Simulation summary

v2-sregTM run on La2 Pd2 Sn1, (100) surface slab, about 12 Å thick (on the ordered crystal's own axes) finished: E_vac − E_F = 2.71 eV
HSE06 run on Au3 In3 Sb1 (space group R-3), (11-20) slab, 8.3 Å film finished: E_vac − E_F = 4.22 eV
PBEsol run on La2Ni4P3 (space group I-4m2), (100) surface, 5.9 Å film finished: E_vac − E_F = 3.75 eV
PBEsol run on Ir1 Mo1 Ta1 Ti1, (110) surface slab, about 9 Å thick, with Co for the outermost Ir finished: E_vac − E_F = 4.56 eV
BEEF-vdW run on Cu2 In5 Sr1 (space group C2/m), (001) slab, 4.0 Å film finished: E_vac − E_F = 4.23 eV
PBEsol run on Al1 Cr1 Mn1 (space group I4mm), (100) slab, 4.2 Å film (remark: doubtful: the cell's symmetry or starting geometry may have kept it from a lower structure) finished: E_vac − E_F = 3.84 eV
rVV10 run on S2 V3 (space group I4/mmm), two-dimensional structure, 3 layers finished: E_vac − E_F = 4.52 eV
PBEsol run on Co3 Zn1 (space group R-3m), (11-20) slab, 6.3 Å film finished: E_vac − E_F = 4.41 eV
r²SCAN+SOC run on BaSr8Ca4 (space group I4/m), (100) surface, 22.1 Å film finished: E_vac − E_F = 2.58 eV
PBEsol run on Al1 Au2 Ti1, (110) surface slab, about 9 Å thick, with In for the outermost Al finished: E_vac − E_F = 4.45 eV
r²SCAN+SOC run on N1 Sb1 Ti2 (space group P6_3/mmc), (11-20) slab, 8.0 Å film finished: E_vac − E_F = 3.92 eV
r2SCAN run on Cu1 Mg1 S2 (space group P3m1), (11-20) slab, 5.7 Å film finished: E_vac − E_F = 5.61 eV
HSE06 run on Mo1 Nb1 P3 Ta1 (space group Amm2), (010) slab, 9.8 Å film (remark: doubtful: the cells may differ in a second way, such as a distortion that only some of them made, so their differences needn't come from the stated change) finished: E_vac − E_F = 4.26 eV
WC run on Sn1 Zr2 (space group I4/mmm), (101) slab, 13.8 Å film finished: E_vac − E_F = 2.78 eV
HSE06 run on vanadium diboride, (10-11) surface slab, about 8 Å thick finished: E_vac − E_F = 4.47 eV
PBEsol run on Mo3 Ta4 W4 (space group C2/m), (100) slab, 14.3 Å film finished: E_vac − E_F = 3.90 eV
SCAN+rVV10 run on Cu1 Ir4 (space group I4/m), (101) slab, 12.8 Å film finished: E_vac − E_F = 5.06 eV
r2SCAN run on TiMo (space group Pmmn), (010) surface, 8.9 Å film finished: E_vac − E_F = 4.47 eV
MVS run on Ga1 Ni2 Zr1, (110) surface slab, about 8 Å thick finished: E_vac − E_F = 3.84 eV
optPBE-vdW run on Gd1 Pd1 Sb2 (space group P4/nmm), (101) slab, 8.0 Å film finished: E_vac − E_F = 4.57 eV
r²SCAN+SOC run on Cu2 Pd3 V1 (space group P4/mmm), (101) slab, 13.2 Å film finished: E_vac − E_F = 4.50 eV
r2SCAN run on B2 Ir1 La1 Ru1 (space group I-4m2), (100) slab, 5.9 Å film finished: E_vac − E_F = 4.06 eV
HSE12+SOC run on HfZrMoZn (space group P4mm), (110) surface, 7.1 Å film finished: E_vac − E_F = 4.29 eV
r²SCAN+SOC run on Ag2 Ba2 Ca3 (space group C2/m), (110) slab, 8.4 Å film finished: E_vac − E_F = 2.52 eV
LDA run on As1 Ni5 Te2, point defect P_As in a sheet, 1 in 4 finished: E_vac − E_F = 4.17 eV
r2SCAN run on TaAs (space group P63/mmc), (10-10) surface, 11.6 Å film finished: E_vac − E_F = 4.45 eV
HSE06 run on Al2 In3 P5 (space group C2/m), (010) slab, 7.5 Å film (remark: doubtful: this k-mesh is coarse for a metal) finished: E_vac − E_F = 4.94 eV
PBEsol run on Ag1 Cu1 In1 Y1 (space group F-43m), (110) slab, 7.1 Å film finished: E_vac − E_F = 3.84 eV
r2SCAN run on Al6 Cu2 Ni1 Pt1 (space group Cm), (010) slab, 8.3 Å film finished: E_vac − E_F = 4.79 eV
AM05 run on Co2 La1 (space group P6/mmm), (11-20) slab, 3.9 Å film finished: E_vac − E_F = 3.06 eV
r2SCAN run on AgFeO2 (space group C2/c), (001) surface, 9.9 Å film (remark: doubtful) finished: E_vac − E_F = 4.21 eV
HSE12 run on sodium titanium disulfide, (11-20) surface slab, about 10 Å thick, with K for the outermost Na (remark: doubtful: this k-mesh is coarse for a metal) finished: E_vac − E_F = 2.87 eV